Calculated properties

a polar o-phase (Pca21) HfO2 (100) film with 6 layers of metal ions and vacuum on both sides (polar c axis, coverage of 1 NH3 per 25 Å² on each face) was studied in PBEsol on r²SCAN+rVV10 geometries (remark: not checked against measurements; the bare film is only metastable), where its adsorption energy per NH3 relative to the bare film (negative if favorable) equals -1.272 eV.